monoclinic (P21/c) HfO2 with Mg on 6.25% of the cation sites and Nb on 12.5% of the cation sites (stress-free, one quasi-random Hf26Nb4Mg2O64 cell) was studied in PBEsol, where its direction-averaged clamped-strain static permittivity equals 19.7, its lowest principal static κ at fixed strain equals 16.1, its intermediate principal static κ at fixed strain equals 20.4 and its maximum principal value of the clamped static dielectric tensor (constant strain) equals 22.6.
An O atom (bonded to 2 In and 1 Zn; to 3 In and 1 Zn without the defect; 3.88 Å from the defect) at interstitial H (charge -1; as a hydroxyl; nearest metals Zn at 2.4 Å, In at 2.6 Å, In at 2.7 Å, In at 3.0 Å and In at 3.3 Å) in a-In–Ga–Zn–O with cation ratio In:Ga:Zn = 4:1:1 was studied in r2SCAN (remark: such values missed their lab check; a learned potential made the glass; metals trap two of the electrons, and in HSE06 such forms are almost never as stable as charge +1; includes a lasting rearrangement of the glass; the sign means little, as η is near 1), where its NQCC C_Q for ¹⁷O equals 4.30 MHz and its ηQ equals 0.97.
Within transition-state theory on PBEsol with r²SCAN+rVV10's prefactor, a single cobalt adatom on Ru(0001) whose surface layer is a quarter Au (remark: not checked against measurements; the added element's arrangement is assumed) is found to have a Γ_hop per path in the easiest direction at 25 °C of 5.2e-05 s⁻¹, a Γ_hop per path in the easiest direction at 100 °C of 0.12 s⁻¹, a Γ_hop per path in the easiest direction at 250 °C of 810 s⁻¹ and a Γ_hop per path in the easiest direction at 400 °C of 110000 s⁻¹.
A P substitutional on Si in sinoite (Si2N2O) (total magnetic moment 1 μB for q = -2 and 0 μB for q = -3, metastable configuration at q = -2) was studied in r²SCAN + one-dimensional multiphonon theory with HSE06 coupling (remark: it has rearranged away from the named sites; one charge is never the lowest (negative U); other routes probably dominate; the repulsion is overstated; such values missed their lab check badly, and real capture can be far faster), where its electron-capture cross section of the -2 charge state at 300 K, direct multiphonon process equals 1.4e-23 cm².
Within RPBE on rescaled r²SCAN geometries, interstitial H paired with interstitial N in Rh in Fm-3m, No. 225 (supercell: 108 sites, separation: 2.80 Å, shared host neighbors: 2, Rh neighbors: 6 for H, 6 for N) (remark: not checked against measurements) is found to have a binding energy (positive for attraction) of -0.031 eV.
Within ωB97M-V/C-PCM//B3LYP-D4, the aqueous-phase scission of the Si-O linkage by H2PO4⁻ in the Si(CH3)2(OH)-OSi(OH)3 cluster representing an organosilicate low-κ dielectric (with 3 extra explicit water molecules and 1 M etchant, via an associative route) (remark: this method missed its lab check; in ωB97M-V/SMD it lies below a neighboring minimum, so is no barrier from that side) is found to have a first transition-state free energy with respect to infinitely separated reactants (silicon–oxygen bond formation and hydrogen transfer, 25 °C) of 85.5 kJ mol⁻¹.
Within r2SCAN, Nb substituting for Rh at the Σ3 (111)[1-10] symmetric tilt grain boundary in CsCl-type RhAl (one solute atom per 0.61 nm²) (remark: not checked against measurements; the fracture surfaces are metastable) is found to have a Δ(2γ_int) per solute atom in the Rice-Wang model, solute in the as-cleaved position (negative = embrittling) of 0.29 eV, an areal change in separation energy caused by the solute, with no solute rearrangement to other sites on the fracture surface of 0.08 J m-2 and a surface binding energy of the solute with respect to a substitutional site in bulk RhAl, solute left in place on cleavage, negative for binding of -1.33 eV.
Ge on Ga's site next to interstitial N in wurtzite GaN in P63mc (in its lowest form at each charge) was studied in HSE06 (remark: not checked against measurements), where its ε(+1/0) − E_VBM at ΔV/V = -1.5% (hydrostatic) equals 1.793 eV, its ε(+1/0) − E_VBM at ΔV/V = +1.5% (hydrostatic) equals 1.806 eV, its thermodynamic transition level ε(+1/0) relative to the valence band maximum under +2% biaxial strain in the (001) plane equals 1.659 eV, its ε(+1/0) − E_VBM for the lowest-energy orientation under [100] uniaxial stress at -1% strain equals 1.745 eV and its ε(+1/0) − E_VBM for the lowest-energy orientation under [100] uniaxial stress at +1% strain equals 1.786 eV.
the aqueous cleavage of the Si-Si bond of Si(NH2)3-SiH3 (a cluster model of silicon-rich nitride) by F⁻ (with 3 extra explicit water molecules and 1 M etchant, via an associative route) was studied in PBE0-D3(BJ)/SMD//B3LYP-D4 (remark: this method missed its lab check; the change with temperature is unreliable), where its common logarithm of the transition-state theory (TST) rate per bond per second in 1 molar etchant at 80 °C equals 2.0.
Within LAK on r²SCAN geometries, an O atom (neighbours Ga at 1.80 Å (which has 4 O), Zn at 1.93 Å (4 O), Zn at 1.93 Å (4 O); 3.3 Å from the defect) at an O vacancy holding one H (charge -1; as H on metal; the missing O was bonded to 2 Ga and 1 Zn; nearest metals Ga at 1.9 Å, Zn at 2.1 Å, Ga at 2.6 Å, Zn at 3.0 Å and Zn at 3.1 Å) in a-GaZnO (Ga:Zn = 1:1) (remark: such values missed their lab check; a learned potential made the glass; metals trap two of the electrons) is found to have a NQCC C_Q for ¹⁷O of -4.85 MHz and a ηQ of 0.62.
An O atom (neighbours In at 2.03 Å (which has 5 O), In at 2.05 Å (5 O), In at 2.09 Å (6 O)) in amorphous In2O3 (defect-free, quenched sample 5, 1 eV broadening, energy scale calibrated to ZnO's measured peak) was studied in LAK with a full core hole on r²SCAN geometries (remark: not checked against measurements; a learned potential made the glass), where its peak absorption cross section at the oxygen K edge (1st peak out of 2) equals 0.89 Mb and its O K-edge XAS peak cross-section (peak 2 of 2) equals 0.75 Mb.
Within DD-r²SCAN, N on C's site next to Sn on C's site in C in Fd-3m (in its lowest form at each charge) is found to have a V_rel (q = -1, EF = VBM) of 18.5 Å3, a relaxation volume for q = -1, EF at the CBM of 17.6 Å3, a biaxial strain coefficient of the defect formation energy ((001) plane, tensile positive), lowest value over all orientations, charge state -1, Fermi energy at the valence-band edge of -1121 meV/%, a largest (most positive) strain derivative of the formation energy among defect orientations, (001) biaxial tension, charge state -1, Fermi level at the valence band maximum of -654 meV/%, a rate of change of the formation energy with uniaxial-stress tensile strain along [110], q = -1, Fermi energy at the valence band edge, lowest value over orientations of -661 meV/% and a max ∂E_form/∂ε for [110] uniaxial stress, tension positive, maximum taken over orientations, charge state q = -1, εF = VBM of -240 meV/%.